Simulation summary

Task: estimate the HSE06 result for Hf2Ge in I4/mcm, No. 140 (ε_[110] = -0.5%, uniaxial) (remark: without LO-TO splitting).
Answer: ω_max(Γ) 253 cm⁻¹

Q: What does r2SCAN give for CuAl2-type Ta2Ni in I4/mcm (-3% biaxial strain in the (001) plane) (remark: without LO-TO splitting)?
A: The ω_max(Γ) is 323 cm⁻¹.

Task: estimate the MACE-MPA-0 (machine-learned potential) result for rock-salt ZrN in Fm-3m (-1.6% biaxial strain in the (111) plane) (remark: without LO-TO splitting).
Answer: ω_max(Γ) 431 cm⁻¹

Task: estimate the HSE06 result for TaZnAl2 in I-4m2, No. 119 (remark: without LO-TO splitting).
Answer: ω_max(Γ) 370 cm⁻¹

Q: What does PET-MAD-S 1.6 (machine-learned potential) give for Ca2BiBr in R-3m, No. 166 (remark: without LO-TO splitting)?
A: The ω_max(Γ) is 205 cm⁻¹.

Task: estimate the optB88-vdW result for LaAg in Pm-3m, No. 221 (at the lattice parameters of LaIn) (remark: without LO-TO splitting).
Answer: ω_max(Γ) 77 cm⁻¹

Q: What does HSE06 give for ScZrZn in P4/nmm (remark: without LO-TO splitting)?
A: The ω_max(Γ) is 212 cm⁻¹.

Task: estimate the SevenNet-l3i5+D3(BJ) (machine-learned potential) result for LiZnNO4 in I-4 (remark: without LO-TO splitting).
Answer: ω_max(Γ) 862 cm⁻¹

Task: estimate the HSE06 result for LaPdAg2 in R3m, No. 160 (at the lattice parameters of LaPdCu2) (remark: without LO-TO splitting).
Answer: ω_max(Γ) 231 cm⁻¹

Task: estimate the rVV10 result for TiSnPtS6 in P3m1, No. 156 (+1.8% [1-100]/[11-20] shear strain) (remark: doubtful: the cells may differ in a second way, such as a distortion that only some of them made, so their differences needn't come from the stated change; without LO-TO splitting).
Answer: ω_max(Γ) 350 cm⁻¹

Q: What does PET-OMat-S (machine-learned potential) give for ordered Cd0.6Zn0.4Te in R3m, No. 160 (ε_[11-20] = +1.5%, uniaxial) (remark: without LO-TO splitting)?
A: The ω_max(Γ) is 175 cm⁻¹.

Task: estimate the PET-OMAD-S (machine-learned potential) result for WNi4 in I4/m (remark: without LO-TO splitting).
Answer: ω_max(Γ) 258 cm⁻¹

Q: What does PBEsol give for Mg2Ta2O7 in C2/m, No. 12 (remark: without LO-TO splitting)?
A: The ω_max(Γ) is 942 cm⁻¹.

Task: estimate the PBEsol result for GaAl2P2As in P3m1, No. 156 (under an applied pressure of 0.5 GPa) (remark: without LO-TO splitting).
Answer: ω_max(Γ) 435 cm⁻¹

Task: estimate the HSE06 result for Al3PSb2 in P3m1 (remark: without LO-TO splitting).
Answer: ω_max(Γ) 425 cm⁻¹

Q: What does HSE06+D3(BJ) give for Al2S3 in C2/m, No. 12 (remark: without LO-TO splitting)?
A: The ω_max(Γ) is 561 cm⁻¹.

Task: estimate the PBEsol result for Ta3Pt4 in I4/mmm, No. 139 (remark: without LO-TO splitting).
Answer: ω_max(Γ) 187 cm⁻¹

Task: estimate the PBEsol result for MgAg2SiS4 in I-42m (remark: without LO-TO splitting).
Answer: ω_max(Γ) 496 cm⁻¹

Task: estimate the HSE06 result for α-AuTi3 in Pm-3m (remark: without LO-TO splitting).
Answer: ω_max(Γ) 249 cm⁻¹

Task: estimate the PET-OMAD-S (machine-learned potential) result for Al4C2SSe in I-4 (remark: without LO-TO splitting).
Answer: ω_max(Γ) 755 cm⁻¹

Task: estimate the PBEsol result for MgBeZn2O4 in I-42m, No. 121 (remark: without LO-TO splitting).
Answer: ω_max(Γ) 660 cm⁻¹

Q: What does PET-OMat-S (machine-learned potential) give for NbRh in P2/m (at 12 GPa) (remark: without LO-TO splitting)?
A: The ω_max(Γ) is 237 cm⁻¹.

Q: What does PET-OMAD-S (machine-learned potential) give for Mg2Ti2Pd in I4/mmm, No. 139 (remark: without LO-TO splitting)?
A: The ω_max(Γ) is 252 cm⁻¹.

Q: What does r2SCAN give for CuMn2As2O8 in P-1, No. 2 (remark: without LO-TO splitting)?
A: The ω_max(Γ) is 852 cm⁻¹.